rev-vdW-DF2 run on bond scission step Si3H8* → SiH3SiHSiH3* + H* on the Co/Si-terminated (100) facet of CoSi at an initial coverage of 8.5 Cl* per nm², slab cell with a surface area of 1.17 nm² (remark: this method missed its lab check on clean surfaces' barriers; the surface itself rearranges; the layer rearranges into a higher form than its reference, and a lower one may exist; the barrier may be too low, as DFT didn't follow the whole path; it binds differently on the clean surface; the clean surface's value is doubtful) finished: energy of the transition state less that on the clean surface, both relative to the gas = 4.14 eV
RPBE//rev-vdW-DF2 run on *MoF6 → *MoF5 + *F on Mo(110) predosed with oxygen to 10.7 atoms nm⁻², slab cell with a surface area of 1.12 nm² (remark: the layer has a lower arrangement that the search missed; the layer rearranges into a higher form than its reference, and a lower one may exist; the clean surface's value is doubtful) finished: energy of the transition state less that on the clean surface, both relative to the gas = 1.36 eV
r2SCAN+rVV10//rev-vdW-DF2 run on elementary step Rh(hfac)(CO)2* → Rh(CF3C(O)CC(CF3)O)(CO)2* + H* on Si-precovered Rh(111) (10.2 Si/nm²), 1.57 nm² cell, hfac: hexafluoroacetylacetonate (remark: the same calculation in rev-vdW-DF2 missed its lab check on clean surfaces' barriers; the barrier may be too high, as the path starts above the reactants' lowest state; the surface itself rearranges; the slab's lower magnetic state isn't used; it binds differently on the clean surface) finished: energy of the transition state less that on the clean surface, both relative to the gas = -0.30 eV
optB88-vdW//rev-vdW-DF2 run on *N2O → *N2 + *O on CH2CHCH2*-precovered Ru(0001), 2.9 CH2CHCH2* nm⁻², slab cell with a surface area of 1.02 nm² (remark: the same calculation in rev-vdW-DF2 missed its lab check on clean surfaces' barriers; the clean surface's value is doubtful) finished: energy of the transition state less that on the clean surface, both relative to the gas = -0.24 eV